Calculated properties

When a vacancy on In's site in bixbyite In2O3 (Ia-3, no. 206) (In position of site symmetry S6, defect charge -3, defect density 1E20/cm³, electron-phonon scattering not included) is calculated with r2SCAN + T-matrix and Boltzmann transport (remark: this method missed its lab check on dopants that give free carriers; the defect's scattering is probably a little low; a lower structure may have been missed; this charge state may not be the stable one), the lattice thermal conductivity at 300 K with a boundary scattering length of 20 nm is 3.12 W/m·K, the lattice thermal conductivity at 300 K with a boundary scattering length of 100 nm is 4.65 W/m·K and the lattice thermal conductivity at 300 K with a boundary scattering length of 1000 nm is 7.23 W/m·K.
We ran r2SCAN-D4/SMD//B3LYP-D4 on the aqueous reaction H2O + [Al(OH)3(NH2)]⁻ → NH3 + [Al(OH)4]⁻ (undissociated molecules at 1 mol/L in pure water, no explicit solvent) (remark: checked against only a few measurements) and found that its Gibbs free energy of reaction at 25 °C is -76.9 kJ mol⁻¹.
When CoH(PF3) adsorbed on Al/Co-terminated CoAl(110) is calculated with rev-vdW-DF2 (remark: this method missed its lab check; a ligand is bound by another atom than usual; the program warned about an electronic state; some starts fell apart, so it may be short-lived), the formation energy relative to Co(s), HF(g), PH3(g) and H2(g) is -2.31 eV.
We ran r2SCAN+rVV10 on a shorted capacitor of wurtzite GaN (0001) between N-ended HfN(111) electrodes (8 cation planes thick, rock-salt HfN strained to fit the film, abrupt single-domain model, planes counted from the interface that the polarization points away from) (remark: not checked against measurements; an electrode reconstructed) and found that its cation ⟨q_Bader⟩ in cation layer 7 is 1.62 e and its cation ⟨q_Bader⟩ in cation layer 8 is 1.63 e.